Relaxed structures from a DFT study of these cases:
- an O vacancy with added 2 H near the interface of Hf0.5Zr0.5O2/SiO2 on Si(001)
- an O vacancy near the interface of Hf0.5Zr0.5O2/SiO2 on Si(001)

They can include metastable forms and reference structures, such as a clean host or a free molecule. Learned potentials proposed many of the starting structures, and made any amorphous part.

A periodic cell (H6Hf17O129Si122Zr16, charge +2), relaxed in r2SCAN:
290
Lattice="10.8885 0 0 0 10.8885 0 1.0861 -0.355 38.0228" pbc="T T T"
O 2.856 2.742 0.112
O 8.327 8.118 0.179
Si 4.035 3.868 0.275
Si 9.463 9.281 0.265
Si 1.599 1.743 0.409
Si 2.014 7.065 0.39
Si 4.112 9.398 0.404
Si 7.212 6.978 0.497
Si 7.519 1.814 0.573
Si 9.192 3.593 0.593
Si 0.251 8.168 1.547
Si 2.84 0.066 1.606
Si 5.68 2.8 1.649
Si 8.492 0.035 1.718
Si 3.043 5.476 1.724
Si 5.643 8.211 1.734
Si 0.113 2.783 1.845
Si 8.326 5.398 1.797
Si 4.28 1.395 2.969
Si 9.797 6.811 2.996
Si 1.543 9.552 2.996
Si 7.042 9.587 3.042
Si 1.571 4.173 3.066
Si 4.358 6.821 3.124
Si 9.798 1.313 3.188
Si 6.938 4.121 3.154
Si 5.642 0.047 4.381
Si 8.363 2.725 4.439
Si 2.942 2.757 4.375
Si 0.229 5.509 4.44
Si 2.927 8.209 4.384
Si 8.416 8.185 4.368
Si 0.272 -0.03 4.493
Si 5.661 5.488 4.534
Si 1.621 1.394 5.788
Si 6.996 1.382 5.778
Si 4.266 4.102 5.798
Si 9.748 4.112 5.772
Si 1.584 6.866 5.779
Si 7.072 6.858 5.803
Si 9.748 9.519 5.791
Si 4.3 9.564 5.76
Si 8.378 0.018 7.115
Si 0.231 2.752 7.135
Si 5.654 2.753 7.137
Si 2.927 5.494 7.136
Si 5.678 8.215 7.139
Si 2.968 0.041 7.16
Si 8.41 5.473 7.164
Si 0.221 8.182 7.162
Si 4.332 1.404 8.522
Si 9.732 1.385 8.475
Si 1.58 4.139 8.495
Si 7.015 4.107 8.495
Si 4.311 6.834 8.492
Si 9.761 6.832 8.536
Si 1.585 9.553 8.496
Si 7.043 9.57 8.507
Si 11.076 0.006 9.832
Si 2.978 2.81 9.842
Si 5.712 0.054 9.873
Si 8.365 2.733 9.853
Si 5.666 5.47 9.864
Si 11.116 5.471 9.889
Si 2.967 8.208 9.857
Si 8.386 8.2 9.883
Si 1.585 1.405 11.076
Si 9.702 4.109 11.197
Si 1.605 6.849 11.22
Si 7.007 6.836 11.226
Si 4.367 9.567 11.197
Si 7.043 1.393 11.29
Si 4.34 4.13 11.281
Si 9.725 9.565 11.267
Si 2.987 0.119 12.418
Si 11.089 2.688 12.436
Si 2.986 5.544 12.609
Si 8.354 5.476 12.585
Si 5.694 8.211 12.624
Si 11.131 8.205 12.582
Si 8.35 -0.003 12.693
Si 5.701 2.76 12.679
Si 1.551 4.076 13.721
Si 1.689 9.635 13.758
Si 9.815 1.354 13.923
Si 9.75 6.841 13.922
Si 4.297 1.349 13.953
Si 4.275 6.949 14.048
Si 7.039 4.142 14.066
Si 7.008 9.524 14.135
Si 2.639 2.558 15.089
Si 10.96 5.222 15.079
Si 0.584 0.223 15.171
Si 8.782 2.991 15.206
Si 3.301 8.797 15.227
Si 5.874 5.813 15.324
Si 5.112 10.43 15.253
Si 8.246 7.895 15.412
O 1.585 1.431 15.64
O 9.884 4.117 15.724
O 7.084 6.811 15.79
H 0.862 5.855 16.161
O 3.05 3.371 16.448
O 8.294 2.185 16.558
O 11.227 10.295 16.584
H 5.399 -0.04 16.658
O 5.121 5.489 16.748
O 2.508 8.666 16.701
O 8.944 8.202 16.888
Si 1.316 9.402 17.532
O 6.45 3.525 17.753
Si 7.866 2.774 17.991
Si 2.585 3.448 17.988
O 10.015 6.009 17.973
O 1.061 4.064 18.129
Si 5.336 4.645 18.09
Si 9.789 7.606 18.127
O 11.231 8.319 18.256
O 9.169 3.603 18.565
Si 10.479 4.598 18.621
O 2.621 1.983 18.651
O 3.855 4.251 18.665
O 2.02 10.294 18.697
O 7.461 1.647 19.056
O 6.099 5.474 19.277
Si 2.047 0.783 19.539
O 8.941 7.861 19.541
O 11.398 1.199 19.913
O 6.51 10.213 19.946
O 10.68 4.881 20.216
Si 7.457 0.618 20.274
O 9.034 0.195 20.461
Si 6.362 5.326 20.843
O 2.902 0.618 20.905
Si 10.31 0.976 21.051
Si 9.104 8.178 21.103
Hf 5.827 8.934 21.252
O 7.853 4.997 21.447
O 6.148 6.834 21.419
O 5.352 4.229 21.508
O 10.37 8.929 21.585
O 7.039 1.253 21.692
O 3.281 5.789 21.708
O 9.956 2.399 21.846
Zr 9.804 4.397 21.83
H 9.266 6.829 21.914
O 4.024 8.321 21.929
O 7.761 8.691 21.929
O 2.894 3.181 22.208
Si 3.932 4.405 22.239
O 1.48 7.62 22.273
O 10.915 0.258 22.377
Si 2.982 7.192 22.442
O 5.29 10.352 22.597
Hf 3.173 1.064 22.798
O 11.31 4.871 23.119
Zr 7.472 6.766 23.197
Zr 0.673 9.233 23.18
O 2.529 10.004 23.319
Hf 6.559 0.836 23.581
O 4.904 1.982 23.645
O 1.565 1.829 23.698
O 3.892 4.632 23.891
O 6.667 5.097 23.937
Hf 10.429 1.444 24.013
O 5.859 7.631 24.046
O 8.411 1.799 24.082
O 3.341 7.224 24.106
Hf 1.869 3.835 24.183
O 9.118 4.413 24.196
Zr 4.377 9.231 24.184
H 9.853 3.841 24.649
O 8.685 7.339 24.72
Zr 10.461 6.1 24.793
O 11.467 7.876 24.781
O 10.681 10.566 24.816
O 6.234 10.121 24.905
O 3.704 0.322 25.116
Zr 7.432 3.501 25.133
Hf 5.078 5.933 25.064
O 10.979 3.081 25.248
O 1.414 5.489 25.468
O 6.535 1.639 25.612
Zr 4.496 2.179 25.826
O 2.661 3.021 25.906
O 5.552 4.018 25.951
Hf 2.174 7.311 26.105
O 3.716 8.764 26.109
O 6.678 6.286 26.42
O 8.63 9.692 26.529
O 3.788 6.046 26.569
O 9.792 6.008 26.645
Hf 8.299 7.544 26.84
Zr 6.832 10.594 26.81
O 1.458 0.771 26.905
Hf 10.521 10.402 26.891
O 7.983 3.719 26.977
O 1.276 9.103 26.973
Zr 3.01 10.447 27.028
O 9.926 1.448 27.079
Hf 0.923 2.702 27.239
O 4.7 0.845 27.422
O 6.532 8.773 27.639
Zr 6.497 4.915 27.994
O 1.893 6.84 28.116
O 9.948 7.91 28.118
O 7.3 1.097 28.23
O 10.383 3.909 28.233
O 2.262 3.718 28.375
Hf 8.887 2.465 28.486
O 4.913 3.615 28.472
Zr 3.36 5.439 28.584
O 8.033 6.171 28.608
Hf 9.961 5.84 28.856
O 5.215 6.369 28.947
O 10.593 10.322 28.946
O 2.762 9.696 28.994
Zr 11.701 8.489 29.093
Zr 5.62 1.843 29.29
O 0.89 1.853 29.398
O 7.308 3.443 29.474
Hf 5.784 8.31 29.49
O 5.433 10.455 29.73
O 3.729 1.478 29.951
O 11.078 6.892 30.205
Hf 2.337 2.923 30.293
O 9.253 1.853 30.361
O 2.89 5.048 30.448
O 7.388 8.166 30.473
Hf 3.636 10.348 30.629
Zr 10.88 0.467 30.705
O 9.548 4.663 30.785
O 4.421 8.455 30.978
O 11.745 9.338 30.997
O 5.827 2.505 31.318
Zr 7.908 3.239 31.521
O 1.959 0.848 31.671
O 1.025 3.647 31.722
Si 10.564 4.486 32.027
Si 7.708 8.38 32.046
O 7.059 4.949 32.148
O 3.477 3.331 32.155
O 2.393 7.186 32.339
O 9.168 7.812 32.302
Hf 11.157 7.838 32.273
O 9.87 0.111 32.402
O 7.469 9.934 32.391
Si 4.82 2.572 32.605
Zr 2.507 5.149 32.592
O 7.766 1.681 32.715
O 11.218 5.785 32.713
O 3.186 9.814 32.765
O 4.268 1.072 32.942
O 6.488 7.587 32.864
Si 8.385 0.23 33.037
Si 2.742 0.457 33.078
O 9.723 3.585 33.123
O 4.718 5.931 33.053
Hf 4.049 7.933 33.064
Si 6.368 5.934 33.201
O 5.434 3.3 33.922
O 11.19 8.72 34.027
O 1.919 0.77 34.388
O 2.418 5.209 34.535
O 8.224 0.053 34.65
O 7.186 5.819 34.599
Si 9.965 3.431 34.8
O 3.393 7.622 34.903
O 11.495 2.874 35.113
O 8.765 2.503 35.31
O 9.635 4.911 35.34
O 9.247 7.468 35.318
O 3.472 2.544 35.378
Si 1.944 1.954 35.517
Si 5.099 2.801 35.465
Si 10.736 8.15 35.467
O 6.179 1.57 35.612
Si 8.486 6.056 35.565
Si 2.423 6.47 35.562
Si 7.79 1.243 35.661
O 11.803 6.987 35.826
O 5.431 3.828 36.683
O 10.801 9.247 36.684
O 1.861 1.279 36.982
O 2.865 5.904 37.01
O 7.877 5.991 37.063
O 8.157 0.8 37.153
H 5.842 9.611 37.21
H 10.753 3.653 37.278
O 4.115 7.906 37.95

A periodic cell (H6Hf17O129Si122Zr16, charge +2), relaxed in r2SCAN:
290
Lattice="10.8885 0 0 0 10.8885 0 1.0861 -0.355 38.0228" pbc="T T T"
O 2.86 2.735 0.093
O 8.33 8.11 0.168
Si 4.034 3.864 0.281
Si 9.462 9.276 0.28
Si 1.604 1.737 0.408
Si 2.013 7.06 0.401
Si 4.112 9.389 0.408
Si 7.215 6.973 0.503
Si 7.518 1.808 0.581
Si 9.191 3.584 0.597
Si 2.839 0.058 1.604
Si 5.678 2.793 1.649
Si 0.249 8.161 1.552
Si 8.489 0.028 1.723
Si 3.041 5.467 1.727
Si 5.643 8.202 1.736
Si 0.115 2.773 1.841
Si 8.326 5.391 1.796
Si 4.279 1.387 2.972
Si 9.796 6.802 3.001
Si 1.544 9.545 2.999
Si 7.04 9.578 3.048
Si 1.57 4.163 3.07
Si 4.359 6.811 3.129
Si 9.799 1.305 3.191
Si 6.938 4.113 3.155
Si 5.639 0.037 4.381
Si 2.94 2.747 4.376
Si 8.362 2.716 4.436
Si 0.228 5.499 4.441
Si 2.927 8.199 4.383
Si 8.415 8.175 4.369
Si 0.271 -0.039 4.494
Si 5.662 5.477 4.535
Si 1.62 1.383 5.79
Si 6.994 1.373 5.779
Si 4.266 4.091 5.8
Si 9.746 4.102 5.774
Si 7.072 6.847 5.806
Si 1.583 6.857 5.781
Si 9.748 9.508 5.792
Si 4.297 9.553 5.762
Si 8.376 0.008 7.11
Si 0.228 2.741 7.131
Si 5.651 2.739 7.138
Si 2.926 5.484 7.132
Si 5.676 8.203 7.136
Si 2.966 0.029 7.161
Si 8.409 5.462 7.164
Si 0.22 8.172 7.161
Si 4.328 1.39 8.528
Si 9.731 1.372 8.473
Si 1.579 4.127 8.491
Si 7.015 4.093 8.496
Si 4.308 6.823 8.491
Si 9.762 6.82 8.538
Si 1.583 9.541 8.5
Si 7.041 9.561 8.502
Si 11.075 -0.002 9.831
Si 8.364 2.717 9.85
Si 2.967 2.796 9.842
Si 5.709 0.036 9.872
Si 5.661 5.456 9.856
Si 11.119 5.454 9.885
Si 2.964 8.194 9.857
Si 8.385 8.196 9.873
Si 1.575 1.397 11.089
Si 9.711 4.086 11.193
Si 1.606 6.831 11.221
Si 7.005 6.83 11.207
Si 4.362 9.552 11.202
Si 7.042 1.375 11.289
Si 4.334 4.116 11.275
Si 9.723 9.558 11.265
Si 2.986 0.111 12.419
Si 11.079 2.67 12.463
Si 8.361 5.472 12.547
Si 2.984 5.521 12.611
Si 5.69 8.184 12.619
Si 11.129 8.193 12.57
Si 8.35 -0.013 12.696
Si 5.692 2.742 12.666
Si 1.555 4.057 13.741
Si 1.686 9.62 13.752
Si 9.746 6.823 13.901
Si 4.294 1.341 13.964
Si 9.79 1.343 13.966
Si 7.045 4.145 14.013
Si 4.282 6.913 14.055
Si 7.001 9.504 14.122
Si 2.635 2.537 15.118
Si 10.958 5.218 15.075
Si 0.58 0.199 15.172
Si 8.751 3.026 15.204
Si 3.311 8.771 15.202
Si 5.111 10.408 15.244
Si 5.89 5.768 15.318
Si 8.232 7.866 15.379
O 1.581 1.402 15.653
O 9.878 4.121 15.725
O 7.076 6.789 15.809
H 0.855 5.859 16.158
O 3.03 3.317 16.506
O 8.155 2.337 16.577
O 11.241 10.263 16.589
H 5.395 -0.078 16.655
O 5.185 5.333 16.741
O 2.528 8.622 16.683
O 8.966 8.182 16.844
Si 1.343 9.362 17.509
O 10.012 5.97 17.949
Si 2.573 3.424 18.041
Si 7.908 2.802 18.084
Si 9.819 7.568 18.056
O 6.496 3.58 18.193
O 1.08 4.091 18.207
Si 5.315 4.686 18.191
O 11.258 8.273 18.233
O 9.252 3.558 18.639
O 2.532 1.971 18.739
O 3.838 4.227 18.716
Si 10.505 4.617 18.69
O 2.062 10.245 18.677
O 7.649 1.512 19.013
O 5.894 5.724 19.33
O 8.973 7.817 19.485
Si 1.991 0.707 19.551
O 11.294 0.973 19.899
O 6.444 10.22 19.985
Si 7.385 0.629 20.298
O 10.662 4.98 20.277
O 8.907 0.098 20.731
Si 6.375 5.366 20.823
O 2.817 0.559 20.942
Si 9.226 8.024 21.031
Si 10.28 0.882 21.116
O 7.848 4.82 21.21
Hf 5.769 8.881 21.241
O 5.327 4.307 21.497
O 6.423 6.878 21.515
O 10.407 8.852 21.589
O 6.906 1.342 21.659
O 3.206 5.755 21.713
O 3.982 8.235 21.693
O 10.001 2.354 21.813
Zr 9.743 4.327 21.835
H 9.149 6.735 21.817
O 7.907 8.825 21.848
H 8.306 9.734 21.84
O 2.906 3.139 22.203
Si 3.905 4.396 22.233
O 1.457 7.597 22.315
Si 2.967 7.186 22.405
O 10.876 0.205 22.46
O 5.376 10.259 22.626
Hf 3.128 1.047 22.812
O 11.288 4.776 23.132
Zr 0.684 9.207 23.239
O 2.568 9.941 23.337
Zr 7.525 6.63 23.384
Hf 6.545 0.906 23.583
O 4.859 1.953 23.647
O 1.541 1.811 23.71
O 8.882 4.975 23.828
O 3.844 4.625 23.892
O 6.464 5.03 23.857
O 8.418 1.994 23.988
Hf 10.426 1.505 24.089
O 3.388 7.26 24.058
O 5.889 7.634 24.092
Hf 1.853 3.823 24.198
Zr 4.417 9.257 24.279
O 8.764 7.48 24.732
Zr 10.455 6.006 24.814
O 11.465 7.837 24.809
O 6.255 10.19 24.933
O 10.669 10.601 24.861
Hf 5.019 5.94 25.045
O 3.711 0.299 25.14
Zr 7.519 3.627 25.08
O 10.99 3.104 25.299
O 1.436 5.477 25.468
O 6.595 1.725 25.559
Zr 4.541 2.217 25.833
O 2.693 2.998 25.914
O 5.592 4.04 25.955
Hf 2.159 7.314 26.127
O 3.73 8.751 26.156
O 6.751 6.259 26.312
O 3.775 6.043 26.57
O 9.765 5.973 26.638
O 8.628 9.742 26.565
Hf 8.319 7.588 26.825
O 1.469 0.779 26.937
O 8.024 3.745 26.949
Hf 10.525 10.413 26.921
Zr 6.824 10.621 26.854
O 1.293 9.12 26.98
O 9.935 1.462 27.088
Zr 3.017 10.465 27.056
Hf 0.933 2.716 27.24
O 4.75 0.859 27.402
O 6.548 8.761 27.615
Zr 6.516 4.922 27.949
O 1.894 6.843 28.124
O 9.975 7.918 28.074
O 7.315 1.135 28.232
O 10.403 3.931 28.252
O 4.926 3.621 28.439
O 2.278 3.721 28.381
Hf 8.906 2.496 28.49
Zr 3.37 5.438 28.594
O 8.024 6.206 28.581
Hf 9.949 5.853 28.859
O 5.234 6.37 28.907
O 2.761 9.708 29.015
O 10.591 10.323 28.971
Zr 11.71 8.501 29.112
Zr 5.633 1.88 29.287
O 0.888 1.862 29.41
O 7.317 3.48 29.454
Hf 5.803 8.302 29.482
O 5.454 10.447 29.689
O 3.745 1.484 29.932
O 11.063 6.91 30.2
Hf 2.341 2.921 30.301
O 9.254 1.873 30.361
O 2.913 5.051 30.452
O 7.401 8.165 30.473
Hf 3.675 10.356 30.631
Zr 10.887 0.478 30.723
O 9.548 4.685 30.782
O 4.443 8.456 30.965
O 11.74 9.345 31.013
O 5.828 2.536 31.306
Zr 7.914 3.257 31.524
O 1.975 0.856 31.663
O 1.026 3.662 31.715
Si 10.564 4.499 32.025
Si 7.711 8.389 32.049
O 7.064 4.965 32.143
O 3.474 3.33 32.16
O 2.399 7.192 32.335
O 9.17 7.825 32.311
Hf 11.159 7.851 32.295
O 9.865 0.132 32.408
O 7.468 9.947 32.376
Si 4.827 2.585 32.604
Zr 2.51 5.155 32.601
O 7.754 1.691 32.702
O 11.221 5.796 32.712
O 3.204 9.82 32.752
O 4.289 1.071 32.913
O 6.489 7.598 32.865
Si 8.375 0.243 33.036
Si 2.759 0.463 33.07
O 9.721 3.593 33.113
O 4.724 5.936 33.052
Hf 4.054 7.935 33.072
Si 6.374 5.943 33.204
O 5.44 3.307 33.92
O 11.19 8.737 34.038
O 1.933 0.772 34.378
O 2.422 5.216 34.536
O 8.21 0.058 34.643
O 7.192 5.825 34.597
Si 9.967 3.431 34.798
O 3.396 7.623 34.901
O 11.498 2.872 35.095
O 8.765 2.502 35.295
O 9.64 4.913 35.331
O 9.252 7.47 35.314
O 3.474 2.551 35.361
Si 1.949 1.956 35.514
Si 5.101 2.809 35.469
Si 10.736 8.158 35.48
O 6.177 1.575 35.608
Si 8.492 6.059 35.571
Si 2.426 6.474 35.571
Si 7.788 1.247 35.665
O 11.805 6.991 35.816
O 5.431 3.834 36.684
O 10.804 9.25 36.694
O 1.866 1.277 36.973
O 2.864 5.903 37.013
O 7.881 5.987 37.063
O 8.162 0.803 37.15
H 5.843 9.599 37.212
H 10.741 3.634 37.273
O 4.114 7.898 37.948

A periodic cell (H6Hf17O129Si122Zr16), relaxed in r2SCAN:
290
Lattice="10.8885 0 0 0 10.8885 0 1.0861 -0.355 38.0228" pbc="T T T"
O 2.865 2.742 0.144
O 8.332 8.123 0.198
Si 4.042 3.871 0.283
Si 9.471 9.283 0.256
Si 1.605 1.743 0.42
Si 2.02 7.062 0.38
Si 4.121 9.398 0.402
Si 7.215 6.981 0.499
Si 7.525 1.813 0.569
Si 9.201 3.591 0.594
Si 0.26 8.169 1.533
Si 2.849 0.064 1.601
Si 5.692 2.803 1.646
Si 8.505 0.037 1.709
Si 3.049 5.48 1.72
Si 5.651 8.213 1.735
Si 8.332 5.397 1.79
Si 0.119 2.783 1.85
Si 4.293 1.393 2.962
Si 9.808 6.81 2.983
Si 1.552 9.547 2.988
Si 7.055 9.589 3.035
Si 1.581 4.175 3.064
Si 4.366 6.821 3.122
Si 9.806 1.31 3.188
Si 6.95 4.12 3.151
Si 5.653 0.046 4.369
Si 8.372 2.722 4.431
Si 2.953 2.754 4.361
Si 0.237 5.51 4.428
Si 2.936 8.207 4.375
Si 8.428 8.182 4.351
Si 0.284 -0.034 4.482
Si 5.672 5.486 4.525
Si 4.312 9.562 5.748
Si 1.635 1.391 5.774
Si 7.005 1.378 5.769
Si 4.277 4.097 5.786
Si 9.759 4.11 5.76
Si 1.592 6.864 5.769
Si 7.088 6.856 5.79
Si 9.76 9.512 5.776
Si 2.983 0.04 7.144
Si 8.389 0.01 7.093
Si 0.244 2.749 7.114
Si 5.663 2.748 7.122
Si 2.935 5.489 7.116
Si 8.422 5.471 7.147
Si 0.233 8.18 7.148
Si 5.693 8.213 7.119
Si 9.748 1.374 8.447
Si 4.344 1.4 8.512
Si 1.592 4.133 8.477
Si 7.028 4.102 8.477
Si 4.324 6.829 8.464
Si 9.777 6.825 8.522
Si 1.601 9.55 8.478
Si 7.058 9.565 8.49
Si 11.095 0.007 9.806
Si 8.382 2.719 9.816
Si 2.987 2.808 9.826
Si 5.671 5.465 9.834
Si 2.987 8.202 9.828
Si 5.726 0.046 9.855
Si 11.132 5.462 9.871
Si 8.401 8.195 9.861
Si 1.596 1.405 11.063
Si 9.719 4.083 11.165
Si 1.633 6.841 11.192
Si 7.015 6.827 11.191
Si 4.381 9.555 11.178
Si 9.75 9.562 11.236
Si 7.063 1.39 11.263
Si 4.348 4.134 11.261
Si 3.001 0.109 12.39
Si 11.105 2.686 12.431
Si 8.352 5.441 12.523
Si 11.161 8.198 12.539
Si 5.715 2.761 12.641
Si 3.004 5.547 12.603
Si 5.711 8.196 12.599
Si 8.382 -0.001 12.655
Si 1.569 4.077 13.72
Si 1.708 9.627 13.739
Si 9.765 6.797 13.816
Si 4.321 1.348 13.91
Si 9.827 1.35 13.918
Si 7.041 4.139 14.038
Si 4.303 6.945 14.05
Si 7.05 9.515 14.079
Si 2.676 2.553 15.068
Si 10.942 5.213 15.052
Si 0.605 0.216 15.152
Si 8.758 2.977 15.191
Si 3.364 8.835 15.193
Si 5.175 10.444 15.196
Si 5.901 5.806 15.334
Si 8.301 7.861 15.298
O 1.614 1.425 15.591
O 9.857 4.115 15.682
O 7.123 6.816 15.733
H 0.792 5.894 16.14
O 3.102 3.343 16.426
O 8.226 2.173 16.517
H 5.457 -0.027 16.6
O 11.272 10.302 16.567
O 9.123 8.137 16.687
O 2.641 8.791 16.692
O 5.198 5.494 16.777
Si 1.387 9.431 17.52
O 6.429 3.488 17.812
Si 7.846 2.715 17.995
Si 2.588 3.441 17.961
O 1.057 4.048 18.008
Si 9.882 7.616 18.018
Si 5.347 4.643 18.137
O 10.019 5.995 18.077
O 11.382 8.217 18.102
O 9.162 3.559 18.485
O 2.631 1.982 18.633
O 3.834 4.275 18.636
Si 10.489 4.529 18.626
O 1.973 10.326 18.732
O 7.46 1.534 19.008
O 6.077 5.455 19.346
O 9.023 8.209 19.279
Si 2.041 0.822 19.58
O 11.415 1.304 19.955
O 6.656 10.099 20.066
O 10.763 4.612 20.208
Si 7.486 0.596 20.321
O 9.078 0.318 20.555
O 2.906 0.635 20.926
Si 6.316 5.243 20.928
H 9.735 6.622 20.874
Si 9.294 8.025 20.872
Si 10.358 1.087 21.136
Hf 5.979 8.756 21.34
O 5.297 4.106 21.508
O 7.849 4.984 21.452
O 6.019 6.663 21.611
O 10.337 8.964 21.579
O 6.989 1.3 21.681
O 3.285 5.762 21.726
O 7.924 8.193 21.797
Zr 9.85 4.542 21.907
O 4.078 8.32 21.933
O 10.009 2.481 21.978
O 2.835 3.163 22.241
O 1.525 7.66 22.192
Si 3.897 4.362 22.275
O 11 0.314 22.41
Si 3.01 7.194 22.419
O 5.56 10.181 22.649
Hf 3.084 1.062 22.856
H 9.605 6.52 22.862
O 11.362 4.841 23.184
Zr 11.538 9.211 23.15
Zr 7.605 6.534 23.296
O 2.547 9.976 23.322
Hf 6.567 0.86 23.591
O 4.862 1.91 23.63
O 1.56 1.846 23.816
O 3.85 4.593 23.932
O 6.461 4.984 23.924
O 8.88 4.717 24.042
Hf 10.409 1.546 24.056
O 8.388 1.885 24.071
O 3.33 7.203 24.09
O 5.891 7.599 24.092
Zr 4.431 9.181 24.174
Hf 1.86 3.844 24.286
O 11.435 7.835 24.729
Zr 10.369 6.021 24.795
O 10.615 10.618 24.822
O 8.609 7.374 24.863
O 6.18 10.166 24.986
O 3.655 0.336 25.131
Zr 7.497 3.577 25.123
Hf 5.048 5.947 25.07
O 10.976 3.093 25.342
O 1.36 5.48 25.536
O 6.55 1.675 25.612
Zr 4.521 2.195 25.821
O 2.684 3.017 26.001
O 5.562 4.019 26.03
Hf 2.117 7.312 26.074
O 3.686 8.752 26.087
O 6.643 6.274 26.442
O 3.733 6.037 26.577
O 8.594 9.718 26.59
O 9.739 5.999 26.7
Zr 6.798 10.616 26.85
O 1.422 0.775 26.946
Hf 8.256 7.557 26.87
O 1.236 9.109 26.945
Hf 10.492 10.418 26.868
O 7.971 3.735 27.023
Zr 2.99 10.458 26.975
O 9.89 1.455 27.118
Hf 0.894 2.712 27.245
O 4.687 0.858 27.429
O 6.483 8.781 27.662
Zr 6.458 4.902 27.996
O 1.853 6.864 28.118
O 9.922 7.92 28.143
O 7.261 1.116 28.278
O 10.36 3.908 28.294
O 2.206 3.755 28.417
Hf 8.855 2.486 28.493
O 4.865 3.625 28.542
Zr 3.314 5.469 28.574
O 7.986 6.16 28.656
Hf 9.919 5.851 28.851
O 5.168 6.384 28.959
O 2.745 9.681 28.965
O 10.578 10.331 28.96
Zr 11.678 8.499 29.075
Zr 5.582 1.852 29.307
O 0.88 1.856 29.451
O 7.268 3.441 29.511
Hf 5.743 8.309 29.495
O 5.378 10.447 29.751
O 3.695 1.474 29.987
O 11.045 6.913 30.227
Hf 2.328 2.944 30.301
O 9.229 1.861 30.387
O 2.871 5.081 30.474
O 7.354 8.187 30.484
Hf 3.567 10.335 30.613
Zr 10.861 0.476 30.697
O 9.517 4.662 30.83
O 4.38 8.449 30.998
O 0.89 9.348 30.997
O 5.814 2.487 31.356
Zr 7.891 3.237 31.52
O 1.944 0.848 31.71
O 1.017 3.663 31.746
Si 7.686 8.402 32.048
Si 10.549 4.492 32.05
O 3.469 3.348 32.174
O 7.047 4.951 32.172
Hf 11.141 7.847 32.241
O 9.148 7.846 32.315
O 9.857 0.098 32.416
O 2.37 7.201 32.364
O 7.438 9.953 32.412
Si 4.804 2.583 32.629
Zr 2.487 5.165 32.577
O 11.196 5.799 32.732
O 7.769 1.699 32.761
O 3.192 9.826 32.799
O 6.477 7.6 32.88
Si 8.377 0.237 33.045
O 4.25 1.103 33.026
Si 2.735 0.464 33.1
O 4.709 5.943 33.071
Hf 4.036 7.946 33.058
O 9.734 3.585 33.163
Si 6.356 5.946 33.207
O 5.423 3.32 33.947
O 11.192 8.711 34.025
O 1.911 0.77 34.421
O 2.407 5.208 34.541
O 7.178 5.832 34.612
O 8.221 0.052 34.666
Si 9.965 3.435 34.821
O 3.389 7.63 34.921
O 11.492 2.879 35.159
O 9.248 7.47 35.338
O 8.774 2.505 35.357
O 3.468 2.553 35.427
O 9.628 4.91 35.378
Si 1.942 1.957 35.536
Si 5.095 2.809 35.475
Si 10.743 8.146 35.458
O 6.178 1.581 35.637
Si 8.48 6.061 35.569
Si 2.422 6.47 35.553
Si 7.788 1.245 35.666
O 11.804 6.991 35.855
O 5.432 3.834 36.7
O 10.798 9.25 36.681
O 1.861 1.277 37.006
O 2.869 5.901 37.01
O 7.867 6.003 37.073
O 8.146 0.789 37.165
H 5.854 9.61 37.212
H 10.779 3.663 37.292
O 4.127 7.903 37.955
